{"compound": "Ir2BiO6", "space_group": "#162", "method": "SevenNet-0 (machine-learned potential)", "remark": "not the ground state", "lowest q = 0 optical phonon frequency ν_opt (minus sign if imaginary) [cm-1]": 92.66}
{"compound": "Ca6AuSb2", "space_group": "#189", "method": "PET-OMat-S (machine-learned potential)", "lowest q = 0 optical phonon frequency ν_opt (minus sign if imaginary) [cm-1]": 61.26}
{"compound": "LaCuIn", "space_group": "#189", "method": "GGA-PBEsol", "lowest q = 0 optical phonon frequency ν_opt (minus sign if imaginary) [cm-1]": 76.98}
{"compound": "ScZrRuCo", "space_group": "F-43m", "method": "GGA-PBEsol", "lowest q = 0 optical phonon frequency ν_opt (minus sign if imaginary) [cm-1]": 176.1}
{"compound": "LaZnAsN", "space_group": "#160", "method": "PET-OMat-S (machine-learned potential)", "lowest q = 0 optical phonon frequency ν_opt (minus sign if imaginary) [cm-1]": 77.91}
{"compound": "TiPSe", "space_group": "#71", "method": "PET-OMAD-S (machine-learned potential)", "lowest q = 0 optical phonon frequency ν_opt (minus sign if imaginary) [cm-1]": 131.5}
{"compound": "FeCo3Pd2", "space_group": "#156", "method": "PET-OMat-S (machine-learned potential)", "lowest q = 0 optical phonon frequency ν_opt (minus sign if imaginary) [cm-1]": 51.17}
{"compound": "CsScGeBr6", "space_group": "P312", "method": "PET-OMat-S (machine-learned potential)", "lowest q = 0 optical phonon frequency ν_opt (minus sign if imaginary) [cm-1]": 24.11}
{"compound": "BaNiSn", "space_group": "P213", "method": "PET-OMat-S (machine-learned potential)", "lowest q = 0 optical phonon frequency ν_opt (minus sign if imaginary) [cm-1]": 40.72}
{"compound": "BaCaZnIn", "space_group": "#216", "method": "GGA-PBEsol", "lowest q = 0 optical phonon frequency ν_opt (minus sign if imaginary) [cm-1]": 63.58}
{"compound": "Nb3PdS6", "space_group": "#148", "method": "GGA-PBEsol", "lowest q = 0 optical phonon frequency ν_opt (minus sign if imaginary) [cm-1]": 49.47}
{"compound": "Sr2SiO4", "space_group": "#70", "method": "GGA-PBEsol", "lowest q = 0 optical phonon frequency ν_opt (minus sign if imaginary) [cm-1]": 67.40}